First-principles data

| Crystal | Symmetry | System | observed | Method | Result |
|---|---|---|---|---|---|
| tetragonal ZrS$_{2}$ | P4$_{2}$/nmc | - | - | PBE+D3(BJ) | calculated smallest direct gap 0.876 eV |
| β-pyrochlore CsW$_{2}$O$_{6}$ | - | - | - | DFT-PBE | volume 15.8 Å³/atom |
| trigonal ScGaSb$_{2}$ | P3m1 | - | - | DFT-PBEsol | lowest optical phonon at the zone centre (negative if imaginary) 21.58 cm⁻¹ |
| Hg2B | P42/mnm | - | - | DFT-PBE | density 11.78 g/cm³; mean distance to the nearest neighbour 2.335 Å; lattice constant a 5.842 Å; lattice constant c 3.403 Å; mean distance from the Hg site to its 3 nearest neighbours 2.427 Å |
| tetragonal LuAgS$_{2}$ | I4$_{1}$/amd | +1.6% biaxial strain in (100), no Poisson relaxation | - | DFT-PBEsol | hole mass (harmonic mean over directions) 0.491 m_e; energy relative to the unstrained cell 4.942 meV/atom; mean in-plane stress, positive in tension 2.342 GPa |
| orthorhombic MnFePd$_{3}$Ni$_{3}$ | Pmmm | +1.6% [010] uniaxial strain | - | DFT (LDA) | magnetic moment 1.19 μB/atom |
| ZnO | F-43m | - | band gap = 3.27 eV (zinc blende) | GW (G₀W₀@PBE) | calculated smallest direct gap 1.742 eV |
| TaNb5N6 | P-6m2 | +2.4% biaxial strain in the (0001) plane | - | MACE-MPA-0 (machine-learned potential) | energy relative to the unstrained cell 22.84 meV/atom; mean in-plane stress, positive in tension 13.85 GPa |
| rhombohedral ordered AlAs$_{0.5}$Sb$_{0.5}$ | R3m | +1.5% biaxial strain in (0001), no Poisson relaxation | - | MACE-MPA-0 (machine-learned potential) | energy relative to the unstrained cell 4.971 meV/atom; mean in-plane stress, positive in tension 1.934 GPa |
| orthorhombic Fe$_{6}$Co$_{5}$Mn | Pmmm | - | - | DFT-PBEsol | volume 11.0 Å³/atom |
| TaNb6N7 | P-6m2 | -2.4% biaxial strain in the (0001) plane | - | DFT-PBE | lattice constant a 2.888 Å; lattice constant c 20.39 Å; density 9.435 g/cm³; mean distance to the nearest neighbour 2.212 Å; shortest distance from Nb to its first shell of neighbours 2.212 Å; longest distance from Nb to its first shell of neighbours 2.220 Å |
| tetragonal Y$_{2}$PCl$_{3}$ | P4/mmm | -4.5% (100) biaxial strain | - | DFT (r2SCAN) | density of states within about 0.2 eV of the Fermi level 0.159 states/eV per atom |